Calculated properties

| Compound | Space group | Theory | Result |
|---|---|---|---|
| AuGeLaMg2 | I4mm | r2SCAN meta-GGA | optical absorption per unit volume of a small spherical particle in water between 400 and 700 nm 16 μm²/μm³; optical absorption per unit volume of a small spherical particle in water between 700 and 1350 nm 4.4 μm²/μm³ |
| AuLa2Zn | Fm-3m | r2SCAN meta-GGA | imaginary dielectric function ε2 (interband only) at 0.5 eV 39; imaginary dielectric function ε2 (interband only) at 0.75 eV 31; imaginary dielectric function ε2 (interband only) at 1 eV 26; imaginary dielectric function ε2 (interband only) at 1.25 eV 28; imaginary dielectric function ε2 (interband only) at 1.5 eV 19; imaginary dielectric function ε2 (interband only) at 2 eV 18 |